First-principles data

1. vapor-phase GeH2 insertion into a bond of GeCl4 producing GeH2ClGeCl3: ωB97M-V//ωB97X-D3(BJ) H(products) − H(reactants) at 298 K -191.8 kJ mol⁻¹, Gibbs free energy of reaction at 100 °C and 1 bar -140.1 kJ mol⁻¹, Gibbs free energy of reaction at 200 °C and 1 bar -125.2 kJ mol⁻¹, Gibbs free energy of reaction at 300 °C and 1 bar -110.3 kJ mol⁻¹, Gibbs free energy of reaction at 400 °C and 1 bar -95.5 kJ mol⁻¹
2. GaAs (gallium monoarsenide), vacancy-Si pair (VGa–SiAs), charge -1, spin 1/2, about Cs symmetry, nucleus: As with 4 Ga at 2.45 to 2.47 Å, 3.99 Å from the atom with the most spin, mean of 2 alike: PBEsol on HSE06 geometries (remark: this charge is never the stable one; not a gapped ground state in this method; the isotropic part lacks core polarization; in a test radical the isotropic part was over 25% off the all-electron value) Fermi contact hyperfine constant of ⁷⁵As 24.7 MHz, ⁷⁵As anisotropic HFCC (A∥ − A_iso)/2 9.64 MHz
3. polar Pca2₁ phase of ZrO2 with 12.5 cat.% Sc and compensating vacancies on 3.12% of O sites, (111) film at 0% biaxial strain, one quasi-random Zr28Sc4O62 cell, single domain, axis 1 the long one and 3 along the polarization as counted from fluorite: DFT-LDA (remark: not checked against measurements; the polar phase is strongly distorted) elastic stiffness coefficient c44 (Voigt notation) 60 GPa, elastic stiffness coefficient c55 (Voigt notation) 51 GPa, elastic stiffness coefficient c66 (Voigt notation) 83 GPa
4. V_O+H complex in a-InZnO with In:Zn = 1:5: HISS (remark: a learned potential made the glass; not checked against measurements; leaves out levels buried in the valence band; some of its traps are shallow in r2SCAN, and may ionise in a larger cell) site-to-site standard deviation of the filled Kohn-Sham defect level, q = -1 0.51 eV
5. amorphous In-Ga oxide (In:Ga = 1:1), In atom (bonded to 5 O; 2.46 Å from the defect) at interstitial H (charge -1; as H on metal; nearest metals In at 1.8 Å, In at 2.2 Å, In at 2.5 Å, Ga at 3.0 Å and Ga at 3.2 Å): r2SCAN meta-GGA (remark: not checked against measurements; a learned potential made the glass; usually not the lowest form at this charge; without the cell's charged background, about 0.2 eV higher per unit of positive charge; with the core hole its sign may differ) In 1s XPS binding energy shift (initial-state approximation) referenced to the mean of all In sites in the defect-free film -0.02 eV, In 1s binding energy shift in the initial-state approximation, relative to the same atom without the defect -0.07 eV
6. surface reaction CH2NC* → CH2* + CN* on C54 TiSi2(131) (Si/Ti termination, a < b < c setting): optB88-vdW//rev-vdW-DF2 (remark: not checked against measurements) ΔEr (each adsorbed species calculated separately) -0.74 eV
7. first transition state in the aqueous oxidation of the Si-Si bond of SiH(OH)-Si on an edge of a ten-atom cage cut from silicon and capped with H, as on a (100) face (a cluster model of silicon) by H2O2 with NH3, 3 further explicit waters, etchant at 1 mol/L, its parts already together, multistep oxidation; at this point: Si-O forms: B3LYP-D4/C-PCM Si(central)–Si(leaving) bond length 2.391 Å, magnitude of the imaginary wavenumber 127 cm^-1, silicon–oxygen separation along the forming bond 2.389 Å, angle of the bond being formed to the leaving-group bond 174 deg
8. CdI2-type ZnBr2 layer stacked antiparallel on HfSe2 in the AbC AcB configuration, sites lettered from the bottom, anions in capitals, strained to a common lattice: rev-vdW-DF2 (remark: not checked against measurements; sensitive to the choice of valence shells) interlayer spacing d (between the facing atomic planes) 3.156 Å
9. gas-phase dissociative electron attachment e⁻ + SeMe(OtBu) → Se(OtBu) + CH3⁻: r2SCAN-D4//ωB97X-D3(BJ) (remark: not checked against measurements) thermodynamic threshold energy at 0 K 2.43 eV
10. Ta solute at the Σ19(331)[1-10] STGB in fcc Cu, substituting for Cu, 3.59 solute atoms per nm²: PBEsol + Landauer transport (remark: the same calculation in r2SCAN missed its lab check on pure metals' clean boundaries; may not be converged) RA_doped − RA_clean 0.342 fΩ m², areal resistance 0.594 fΩ m², average electron reflection coefficient 40.7 %, areal Landauer conductance 0.6864 ×10¹⁵ S/m²
11. amorphous In-Zn-O with In:Zn = 2:1, In atom (bonded to 5 O; 2.57 Å from the defect) at interstitial H (charge +1; as a hydroxyl; nearest metals In at 2.5 Å, In at 2.6 Å, Zn at 2.7 Å, In at 2.8 Å and Zn at 2.9 Å): r2SCAN meta-GGA (remark: not checked against measurements; a learned potential made the glass; without the cell's charged background, about 0.2 eV higher per unit of positive charge; with the core hole its sign may differ) In 1s XPS binding energy shift (initial-state approximation) referenced to the mean of all In sites in the defect-free film -0.03 eV, In 1s binding energy shift in the initial-state approximation, relative to the same atom without the defect 0.04 eV
12. 4H-carborundum [P6_3mc, #186], Mg-B pair (MgSi–BSi), on the quasi-cubic site of Si and the quasi-cubic site of Si, net spin 1 μB at charge -2 and 0 μB at charge -3, in a metastable form at charge -3: HSE06 hybrid DFT (remark: the pair isn't bound at some charges) mass-weighted structural difference ΔQ = (Σ mi ΔR_i²)^½ between charge states -2 and -3 0.74 amu^½ Å, maximum displacement of any atom between the q = -2 and q = -3 geometries 0.07 Å